DFT results

r2SCAN+D3(BJ) gives CsF₆Os in R3̄m a cell volume per atom of 18.2 Å³ per atom.
PBE0 gives BeCd₄Se₂Te₃ in Cm a cell volume per atom of 29.7 Å³ per atom.
BEEF-vdW gives PbS₂Sn in Cm a cell volume per atom of 28.3 Å³ per atom.
OFR2 predicts that BSi₂Zr₆ in P6̄2m has a cell volume per atom of 18.4 Å³ per atom.